Computed values

formula & symmetry & system & method & remark & result \\
\hline
single Al atom on freestanding pristine monolayer GaS & - & - & rev-vdW-DF2 on r²SCAN+rVV10 geometries & not checked against measurements & barrier to pass through the sheet from where it lands 1.62 eV \\
monoclinic HfO2(010) between Pt(111) electrodes & - & Pt atom (bonded to 9 Pt at 2.71 to 3.12 Å and 1 Hf at 2.80 Å; 0.3 Å outside the electrode's outer plane) in a stack & r²SCAN ΔSCF & atoms' shifts narrowly missed their lab check; one small model of the interface & core-level Pt 4f binding-energy shift (relative to the mean line inside the electrode) 0.05 eV \\
vacuum-separated HfO$_{2}$ (111) slab containing 5 cation planes and constructed from the non-centrosymmetric orthorhombic structure (space group Pca2_1) & - & polar axis: c, biaxial strain: -1.5%, adsorbates: none & r²SCAN+rVV10 & this method missed its lab check & change from the bulk in the spacing between cation layers 1 and 2 (counted from the polarization's positive face) 0.5 %; change from the bulk in the spacing between cation layers 2 and 3 (counted from the polarization's positive face) 0.9 %; change from the bulk in the spacing between cation layers 3 and 4 (counted from the polarization's positive face) 0.9 %; change from the bulk in the spacing between cation layers 4 and 5 (counted from the polarization's positive face) 0.5 % \\
gas-phase dissociative electron attachment e⁻ + Ta(OMe)3 → Ta(OMe)2 + OCH3⁻ & - & - & r²SCAN-D4//ωB97X-D3(BJ) & not checked against measurements; a ground state's spin is unsure & thermochemical threshold energy at 0 K 3.20 eV \\
the B20 CoSi(001) / 7.8 Cl atoms per nm² / B20 CoSi(001) junction & - & listed from the bottom up, close-packed rows parallel & r²SCAN + Landauer transport & this method missed its lab check on sharp joins of pure metals; an idealized interface; sensitive to the cell, as the crystal has few channels & specific resistance of one spin channel alone (spin up) 379 fΩ m²; specific resistance of one spin channel alone (spin down) 1810 fΩ m² \\
reaction MgI(NH$_{2}$)(g) + e⁻ → MgI(g) + NH$_{2}$⁻(g) & - & - & B2GP-PLYP-D3(BJ)//ωB97X-D3(BJ) & not checked against measurements & thermochemical threshold energy at 0 K 2.80 eV \\
Ir(111), with a quarter layer of O in fcc hollows (2×2) & - & etch step HF(g) → F (on 1 Ir) + H (on 1 O) (HF splitting its H-F bond, starting over Ir and O), cell area 1.02 nm² & RPBE//r²SCAN+rVV10 & not checked against measurements & activation barrier (from the adsorbed state) 0.25 eV; transition-state energy (relative to the separated reactants) 0.31 eV; reverse barrier 0.33 eV; overall barrier (largest rise from any state to a later one) 0.31 eV \\
C at the asymmetric 35.4° grain boundary (1 -4 1)/(-11 -4 5) (Σ27) in fcc Cu & - & lowest arrangement found, 9.83 solute atoms per nm² & RPBE & not checked against measurements; the solute changed the boundary's structure; a lower structure may exist & segregation energy from its most stable site in bulk Cu (negative if bound) (mean per solute atom) -1.34 eV \\
non-crystalline In$_{2}$O$_{3}$ & - & O atom (neighbours In at 2.06 Å (which has 5 O), In at 2.15 Å (6 O), In at 2.17 Å (5 O)), quenched structure 4, no defects, broadening of 1 eV, energy axis shifted so the ZnO peak matches experiment & LAK with a full core hole on r²SCAN geometries & such values missed their lab check; a learned potential made the glass & onset of the O K-edge absorption (where the cross-section reaches 0.25 Mb) 530.63 eV; centroid of the O K-edge absorption (over 528 to 548 eV) 538.34 eV; peak energy of the O K-edge absorption (1st of 3 peaks) 532.7 eV; peak energy of the O K-edge absorption (2nd of 3 peaks) 536.8 eV; peak energy of the O K-edge absorption (3rd of 3 peaks) 541.8 eV \\
a-In–Ga–Zn–O with cation ratio In:Ga:Zn = 1:3:2 & - & O atom (bonded to 1 In, 1 Ga and 1 Zn; 3.89 Å from the defect) at an O vacancy (charge +2; the missing O was bonded to 2 In, 1 Ga and 1 Zn; nearest metals In at 2.1 Å, Ga at 2.2 Å, Zn at 2.5 Å, Zn at 3.6 Å and In at 3.6 Å) & r2SCAN & not checked against measurements; a learned potential made the glass; without the cell's charged background, about 0.2 eV higher per unit of positive charge; with the core hole its sign may differ & initial-state O 1s binding-energy shift (relative to its element's mean in the defect-free film) -0.23 eV; initial-state O 1s binding-energy shift (relative to the same atom without the defect) -0.10 eV \\
one Cu adatom on Si(111):F (one F on each surface Si) & - & - & transition-state theory on rev-vdW-DF2 with r²SCAN+rVV10's prefactor & the same calculation in r2SCAN+rVV10 missed its lab check on barriers; a lower route may have been missed; the adatom is metastable, as it's lower once it enters or rearranges the surface; an idealized termination & rate per path of hopping in the easiest direction (25 °C) 3.5 s⁻¹; rate per path of hopping in the easiest direction (100 °C) 810 s⁻¹; rate per path of hopping in the easiest direction (250 °C) 400000 s⁻¹; rate per path of hopping in the easiest direction (400 °C) 1.2e+07 s⁻¹ \\
gas-phase reaction Mo2I8 → 2 MoI4 & - & - & r²SCAN-D4//PBE0-D3(BJ) & not checked against measurements; a ground state's spin is unsure & dissociation enthalpy at 298 K 23.9 kJ/mol \\
gas-phase reaction SiH2(NMe2)2 + NH3 → SiH2(NH2)(NMe2) + HNMe2 & - & - & PBE0-D3(BJ) & not checked against measurements; the barrier from the reactants' complex may be much higher & activation enthalpy at 298 K (one step, from separated reactants) 90.9 kJ/mol; activation entropy at 298 K and 1 bar (one step, from separated reactants) -169 J/(mol K) \\
alpha-quartz SiO2 & P3221 & S on O's site next to interstitial H, charge +1, atom: O with 2 Si at 1.59 to 1.64 Å, 2.9 Å from the defect & r²SCAN ΔSCF & such values missed their lab check & core-level O 1s binding-energy shift (relative to the perfect crystal) 1.10 eV; initial-state part of the O 1s shift (relative to the perfect crystal) 1.28 eV; final-state (screening) part of the O 1s shift (relative to the perfect crystal) -0.18 eV \\
amorphous MoO3 with 4.1 OH per nm² (a model of molybdenum's native oxide) & - & reaction SiMe2(NMe2)2 → SiC6H18N2(H)* (in which the surface's O-H bond parts, with what it took from the surface in brackets; SiMe2(NMe2)2 = bis(dimethylamino)dimethylsilane), 1.46 nm² cell & ωB97M-V//r²SCAN+rVV10 & not checked against measurements; one patch of a glass that a learned potential made & reaction energy (from the separated reactants to the adsorbed products) -1.52 eV \\
gaseous GeEt3⁻ & - & singlet, anion of: triethylgermanium & ωB97X-D3(BJ) & - & Hirshfeld charge on the Ge atom -0.11 e; Hirshfeld charge on each ethyl ligand -0.30 e \\